DFT results

formula, space group, theory, remark, result
KMgBiCl6, "P312, trigonal", r2SCAN+D3(BJ)-ATM, doubtful, hole effective mass (harmonic mean over directions) 5.292 m_e
YSc2InN4, "P4/mmm, tetragonal", DFT (PBEsol), doubtful, hole effective mass (harmonic mean over directions) 0.544 m_e
Li2AcAlTe2SeS, "Cm, monoclinic", DFT (PBEsol), -, hole effective mass (harmonic mean over directions) 0.581 m_e; VRH shear modulus G 21.39 GPa; VRH-averaged elastic modulus E 54.70 GPa; maximum zone-centre vibrational frequency of the computational cell 424.6 cm^-1; ΔE_mix vs. Cm Li2AcAlSe3S and Cm Li2AcAlTe3S -0.486 meV/atom; ν (Hill average) 0.279
Ba2GaTaO6, "Fm-3m, cubic", AK13, doubtful, hole effective mass (harmonic mean over directions) 1.549 m_e
Ge5S4Te, "C2/m, monoclinic", HSEsol, doubtful: the gap is so narrow that the bands may be inverted, hole effective mass (harmonic mean over directions) 0.039 m_e
BaMgSbH, P3m1, DFT-LDA, -, hole effective mass (harmonic mean over directions) 0.488 m_e
Fr2AgInCl6, "Fm-3m, cubic", HLE16, doubtful, hole effective mass (harmonic mean over directions) 0.942 m_e
BaSeI, "Immm, orthorhombic", GLLB-SC, doubtful, hole effective mass (harmonic mean over directions) 2.601 m_e
CdZn3S2Te2, "Pm, monoclinic", r2SCAN meta-GGA, -, hole effective mass (harmonic mean over directions) 0.263 m_e
Ba4Te3O, "Pm-3m, cubic", DFT (PBEsol), -, hole effective mass (harmonic mean over directions) 1.142 m_e; VRH shear modulus G 20.04 GPa; VRH-averaged elastic modulus E 50.50 GPa; maximum zone-centre vibrational frequency of the computational cell 132.2 cm^-1; ν (Hill average) 0.260; polycrystalline P-wave velocity 3.457 km s⁻¹
Zn5S2SeTe2, "R3m, rhombohedral", DFT-LDA, doubtful: the gap is so narrow that the bands may be inverted, hole effective mass (harmonic mean over directions) 0.220 m_e
K4Na2PBi, "P-6m2, hexagonal", r2SCAN meta-GGA, -, hole effective mass (harmonic mean over directions) 0.414 m_e
GeSeSO8, "Cm, monoclinic", r2SCAN+rVV10, doubtful, hole effective mass (harmonic mean over directions) 3.754 m_e
PbSi7C8, F-43m, GFN1-xTB (tight binding), -, hole effective mass (harmonic mean over directions) 0.904 m_e; VRH shear modulus G 121.5 GPa; VRH-averaged elastic modulus E 300.9 GPa; single-crystal elastic constant C11 303.5 GPa; single-crystal elastic constant C12 135.6 GPa
LuTeCl, "P4/nmm, tetragonal", r2SCAN meta-GGA, -, hole effective mass (harmonic mean over directions) 0.353 m_e; VRH shear modulus G 32.67 GPa; VRH-averaged elastic modulus E 84.83 GPa; single-crystal elastic constant C11 99.95 GPa; single-crystal elastic constant C12 64.92 GPa
K2AuCoO4, Pm, DFT (PBEsol), doubtful, hole effective mass (harmonic mean over directions) 9.273 m_e
SrCaSn2O6, Amm2, PBEsol+D3(BJ), doubtful, hole effective mass (harmonic mean over directions) 1.125 m_e
YH2S2Cl, "P21/m, monoclinic", AM05, doubtful, hole effective mass (harmonic mean over directions) 0.882 m_e
Al3BN2P2, "P-4m2, tetragonal", HISS, doubtful, hole effective mass (harmonic mean over directions) 0.426 m_e
RbAgTe, "P63/mmc, hexagonal", DFT (PBEsol), -, hole effective mass (harmonic mean over directions) 0.111 m_e; VRH shear modulus G 15.67 GPa; VRH-averaged elastic modulus E 39.37 GPa; single-crystal elastic constant C11 73.33 GPa; single-crystal elastic constant C12 32.79 GPa
MgAgCl3, "R-3, rhombohedral", DFT (PBEsol), doubtful, hole effective mass (harmonic mean over directions) 1.894 m_e
La2AlInO6, "P21/c, monoclinic", DFT (PBEsol), -, hole effective mass (harmonic mean over directions) 1.432 m_e; VRH shear modulus G 76.14 GPa; VRH-averaged elastic modulus E 198.4 GPa; ν (Hill average) 0.303; polycrystalline P-wave velocity 6.246 km s⁻¹
Tl3SbSe3, "R3m, rhombohedral", TASK, doubtful, hole effective mass (harmonic mean over directions) 0.463 m_e
LiYS2, "R3m, rhombohedral", DFT (PBEsol), -, hole effective mass (harmonic mean over directions) 0.573 m_e
HfZrSn2O8, "Immm, orthorhombic", r2SCAN meta-GGA, -, hole effective mass (harmonic mean over directions) 1.720 m_e; maximum zone-centre vibrational frequency of the computational cell 771.6 cm^-1; ΔE_mix vs. Cmmm HfSnO4 and Cmmm ZrSnO4 0.134 meV/atom
Rb2InGaS4, "P2/m, monoclinic", DFT-LDA, doubtful, hole effective mass (harmonic mean over directions) 0.798 m_e
RbKMgH4, I4mm, DFT-LDA, doubtful, hole effective mass (harmonic mean over directions) 0.995 m_e
K2LiSb, "R3m, rhombohedral", DFT (PBEsol), doubtful, hole effective mass (harmonic mean over directions) 0.342 m_e
Cs3NaS, "Pm-3m, cubic", mBJ, -, hole effective mass (harmonic mean over directions) 1.101 m_e
Na3LiH4S4, P1, DFT-LDA, doubtful, hole effective mass (harmonic mean over directions) 1.594 m_e
Ca2CdO3, "Immm, orthorhombic", DFT (PBEsol), -, hole effective mass (harmonic mean over directions) 1.095 m_e; VRH shear modulus G 66.16 GPa; VRH-averaged elastic modulus E 168.4 GPa; ν (Hill average) 0.272; polycrystalline P-wave velocity 6.493 km s⁻¹
Ga5AsSb4, "Imm2, orthorhombic", r2SCAN meta-GGA, doubtful: the gap is so narrow that the bands may be inverted, hole effective mass (harmonic mean over directions) 0.056 m_e